{"formula": "the reaction MoH2Cp2(g) + Si2H6(g) → MoSi2(s) + CpH(g) + 5/2 C2H2(g) + 7/2 H2(g)", "xc": "CCSD(T) with measured sublimation enthalpies and rev-vdW-DF2's formation energy of the solid", "reaction enthalpy at 298 K [eV]": 2.35}
{"formula": "isolated neutral Be–Pd diatomic system", "case": "head-on approach along the lowest potential curve found, at the stated c.m. energy", "xc": "scalar-relativistic LDA", "remark": "not checked against measurements", "distance of closest approach (at 1000 eV) [Å]": 0.3573, "distance of closest approach (at 3000 eV) [Å]": 0.2205}
{"formula": "non-crystalline InGaZnO4 formed by cooling at 3 kelvin per picosecond", "case": "O atom (bonded to 2 In and 2 Ga; 3.98 Å from the defect) at interstitial H (charge -1; as a hydroxyl; nearest metals Ga at 2.4 Å, Ga at 2.4 Å, Zn at 2.5 Å, In at 3.1 Å and In at 3.2 Å)", "xc": "r2SCAN meta-GGA", "remark": "such values missed their lab check; a learned potential made the glass; metals trap two of the electrons, and in HSE06 such forms are almost never as stable as charge +1; includes a lasting rearrangement of the glass", "quadrupole coupling C_Q of ¹⁷O [MHz]": -2.28, "field-gradient asymmetry η": 0.57}
{"formula": "Ru(0001) (clean surface)", "case": "triethylaluminium adsorbed, surface cell area 1.01 nm²", "xc": "optB88-vdW//r²SCAN+rVV10", "remark": "not checked against measurements", "molecular adsorption energy (negative if bound) [eV]": -2.32}
{"formula": "amorphous Si3N4 with 4.3 NH2 and 4.3 NH per nm²", "case": "reaction C4H7O2* + H* → nPrCOOH at a full inhibitor layer of butanoic acid (bound by nPrCOOH + NH2* → C4H7O2* + NH3; 4.3 per nm²), 1.16 nm² cell", "xc": "transition-state theory on ωB97M-V//r²SCAN+rVV10", "remark": "r2SCAN+rVV10 missed its lab check on layers' densities and losses; a higher saddle may lie on the way; its edge-sharing tetrahedra may be unusually reactive; one patch of a glass that a learned potential made; the loss may only thin the layer; the slab has a lower form; with estimated vibrations", "log10 of the net rate per site in s⁻¹, ignoring competing reactions (150 °C)": -34.6, "log10 of the net rate per site in s⁻¹, ignoring competing reactions (250 °C)": -24.6, "log10 of the net rate per site in s⁻¹, ignoring competing reactions (350 °C)": -17.8, "log10 of the net rate per site in s⁻¹, ignoring competing reactions (450 °C)": -13.0}
{"formula": "reaction MoF* → Mo* + F* on Mo(110) precovered with 10.7 F per nm²", "case": "supercell area of 1.12 nm²", "xc": "r²SCAN+rVV10//rev-vdW-DF2", "remark": "this method puts whole depositions too far uphill; the layer rearranges into a higher form than its reference, and a lower one may exist; the layer has a lower arrangement that the search missed", "reaction energy (each species adsorbed separately) [eV]": 0.22}
{"formula": "Ir", "sg": "Fm-3m, #225", "case": "freestanding 1.09 nm (110) film, slab of 8 atomic layers, ordered N adlayer (9.5 atoms/nm²) on the top surface, 300 K, transport along [1-10]", "xc": "RPBE on rescaled r²SCAN geometries", "remark": "not checked against measurements", "ballistic conductance per width [G₀/nm]": 20.2, "ballistic conductance per cross-sectional area [×10¹⁵ S/m²]": 1.42, "ratio to the bulk's ballistic conductance per area": 0.715, "ratio to the bulk's conductivity (at the same constant relaxation time)": 0.469}
{"formula": "single nickel adatom on the bare NiSi(010) surface indexed in the Pnma setting with b as the smallest lattice parameter", "xc": "transition-state theory on rev-vdW-DF2 with r²SCAN+rVV10's prefactor", "remark": "the same calculation in r2SCAN+rVV10 missed its lab check on barriers; the thin slab distorts; the surface is metastable, as it has a lower form", "rate per path of hopping in the second easiest direction (25 °C) [s⁻¹]": 2.4e-23, "rate per path of hopping in the second easiest direction (100 °C) [s⁻¹]": 3.3e-16, "rate per path of hopping in the second easiest direction (250 °C) [s⁻¹]": 4.5e-08, "rate per path of hopping in the second easiest direction (400 °C) [s⁻¹]": 0.0015}
{"formula": "hexagonal 4H polymorph of CaSnO3", "case": "fully relaxed", "xc": "r²SCAN+rVV10", "remark": "not checked against measurements; the 4H hexagonal cell's phonons weren't tested", "energy relative to the perovskite phase [meV per formula unit]": 518.5}
{"formula": "wurtzite AlN with 8.33% Lu on the cation sublattice", "case": "(0001) film, 0% biaxial strain, one Al44Lu4N48 SQS", "xc": "r2SCAN meta-GGA", "remark": "the same calculation in r2SCAN+rVV10 missed its lab check", "optical permittivity perpendicular to c": 4.40, "optical permittivity along c": 4.59}
{"formula": "amorphous SiO2 surface bearing 4.1 OH per square nanometre", "case": "etch step (*O)SiF3 + HCl(g) → *OH + SiClF3(g) (HCl breaking the last Si-O back bond; once the site has reacted with 2 HF), reactant-state bonds at one Si centre: r(Si–F) = 1.57/1.57/1.57 Å, r(Si–O) = 1.59 Å, cell area = 1.45 nm²", "xc": "transition-state theory on ωB97M-V//r²SCAN+rVV10 with a CCSD(T) cluster correction", "remark": "r2SCAN+rVV10 missed its lab check on barriers; one patch of a glass that a learned potential made; one site of one small amorphous model; the surface is metastable, as it has a lower form", "log10 of the rate of crossing the barrier in s⁻¹ (from the gas at 1 Torr, per free site, 25 °C)": -17.9, "log10 of the rate of crossing the barrier in s⁻¹ (from the gas at 1 Torr, per free site, 250 °C)": -9.4, "log10 of the rate of crossing the barrier in s⁻¹ (from the gas at 1 Torr, per free site, 600 °C)": -4.8, "log10 of the rate constant of crossing the barrier in s⁻¹ (from the adsorbed state, 25 °C)": -15.3, "log10 of the rate constant of crossing the barrier in s⁻¹ (from the adsorbed state, 250 °C)": -3.5, "log10 of the rate constant of crossing the barrier in s⁻¹ (from the adsorbed state, 600 °C)": 2.7}
{"formula": "diamond cubic Si", "sg": "Fd-3m", "case": "interstitial Pt, charge +1, spin 1/2, about C2h symmetry", "xc": "HSE06 hybrid DFT", "remark": "probably depends on the cell's size", "net spin on all the Pt atoms [electrons]": 0.08, "net spin on all the Si atoms [electrons]": 0.92}
{"formula": "Rh_Hf in a-Hf41Si11N48", "case": "site-averaged", "xc": "PBEsol on r²SCAN geometries", "remark": "not checked against measurements; a learned potential made the glass; some hops don't start from their lowest state; sites were chosen for an easy hop of the host's atom", "barrier to hop into a neighbouring Hf vacancy [eV]": 0.76}
{"formula": "Ni(CH2CHCH2)(CH2CCH2)(ads) → Ni(CH2CHCH2)(ads) + CH2CCH2(ads) on δ-Ni2Si(100) with Ni termination, axes b < a < c", "xc": "harmonic transition-state theory on rev-vdW-DF2", "remark": "this method missed its lab check on barriers", "log10 of the forward rate constant in s⁻¹ (200 °C)": 8.4, "log10 of the forward rate constant in s⁻¹ (300 °C)": 9.1, "log10 of the forward rate constant in s⁻¹ (400 °C)": 9.6, "log10 of the backward rate constant in s⁻¹ (300 °C, per site at unit coverages)": 9.0}
{"formula": "ordered Hf0.5Zr0.5O2", "sg": "P21, #4", "case": "substitutional P impurity at the O site, ordered alloy, substitution at a 2a site surrounded by 2 zirconium, 1 hafnium and 1 oxygen atoms on average 2.21 Å away, atoms exchanged with the pure elemental phases", "xc": "HSE06 hybrid DFT", "remark": "not checked against measurements", "formation energy with Fermi level in mid gap [eV]": 7.78, "most stable charge with Fermi level in mid gap [e]": 1, "formation energy with Fermi level at valence band top (charge +3) [eV]": -0.79, "formation energy with Fermi level at valence band top (charge +1) [eV]": 4.90, "formation energy with Fermi level at valence band top (charge -1) [eV]": 11.54}
{"formula": "electron-impact fragmentation of Si(O)H2 gas into a rearranged Si(O)H⁺ cation and the atomic anion H⁻", "xc": "CCSD(T)//ωB97X-D3(BJ)", "remark": "not checked against measurements", "thermochemical threshold energy at 0 K [eV]": 9.07}
{"formula": "O_i near the a-HfO2/a-InGaZn4O7 interface", "case": "0.5 Å into the amorphous InGaZn4O7 from interface 1, bonded to 1 Ga + 1 Hf + 1 O at charge 0, bonded to 1 Ga + 1 Hf + 2 Zn at charge -2", "xc": "HSE06 hybrid DFT", "remark": "one site in one model; the glass itself may hold the carrier; this method missed its lab check; includes rebonding", "mass-weighted displacement ΔQ between the charge states (0/-2) [amu^½ Å]": 9.3}
{"formula": "hydroxylated (-111) surface of monoclinic HfO2 with 2.3 terminal OH/nm² and 2.3 bridging OH/nm²", "case": "band of the umbrella of CH3 bonded to O (3 modes per cell) at the reacting site after the step O-H* + Hf(OMe)4 → O-Hf(OMe)3* + MeOH, 1.3 nm² surface cell", "xc": "DFT (PBEsol)", "remark": "such values missed their lab check in r2SCAN+rVV10; the product may have lower forms", "harmonic wavenumber (intensity-weighted mean) [cm-1]": 1391}
{"formula": "RhH(PF3)3* → RhH(PF3)2* + PF3* reaction on silicon-terminated MnP-type RhSi(011) (axes b < a < c)", "xc": "rev-vdW-DF2", "Rh-P distance in the transition state (breaking bond) [Å]": 3.63, "magnitude of the transition state's imaginary frequency (rigid slab) [cm-1]": 47, "net Bader charge on the adsorbate in the transition state [e]": -0.42, "zero-point correction to the forward barrier [eV]": -0.02}
{"formula": "GaN", "case": "substitutional Cd impurity at the Ga site adjacent to a substitutional Si impurity at the Ga site, net magnetization 1 μB (q = +1), 0 μB (q = 0)", "xc": "HSE06 hybrid DFT", "transition level above valence band (+1/0) [eV]": 0.11, "transition level below conduction band (+1/0) [eV]": 3.11}
{"formula": "an isolated pair of neutral Si and Cu atoms", "case": "lowest electronic state found, head-on collision, by centre-of-mass energy", "xc": "scalar-relativistic r²SCAN", "remark": "not checked against measurements", "distance of closest approach (at 1000 eV) [Å]": 0.4612, "distance of closest approach (at 3000 eV) [Å]": 0.3077}
{"formula": "fluorite CaF2", "case": "Li at an interstitial site, using elemental reference phases for the atomic chemical potentials", "xc": "r²SCAN with HSE06 band edges", "remark": "a lower state may be missing; not checked against measurements", "formation energy with Fermi level in mid gap [eV]": -1.31, "most stable charge with Fermi level in mid gap [e]": 1}
{"formula": "Si-Si bond oxidation by H2SO5 in water (silicon cluster model Si(SiH3)F2-SiH3)", "case": "stepwise oxidation by 1 molar preassociated etchant with 3 added explicit waters", "xc": "B3LYP-D4/C-PCM", "remark": "this method missed its lab check", "Gibbs energy rise at 25 °C (between the two points that set ωB97M-V's barrier) [kJ/mol]": 64.4}
{"formula": "amorphous phase of In-Ga-Zn-O with 2:3:1 cation stoichiometry", "case": "In atom (neighbours O at 2.08, 2.09, 2.10 and 2.18 Å; nearest metal Ga at 2.96 Å; 1.67 Å from the defect) with the most spin in its sphere at an O vacancy holding one H (charge 0; as H on metal; the missing O was bonded to 2 In and 2 Ga; nearest metals In at 1.7 Å, Zn at 1.8 Å, Ga at 2.2 Å, Ga at 3.2 Å and Ga at 3.6 Å)", "xc": "LAK on r²SCAN geometries", "remark": "a learned potential made the glass; it may ionize in a larger cell; this form is never the stable one in HSE06", "net s spin on the atom (in its PAW sphere) [electrons]": 0.056, "net p spin on the atom (in its PAW sphere) [electrons]": 0.065, "net d spin on the atom (in its PAW sphere) [electrons]": 0.017}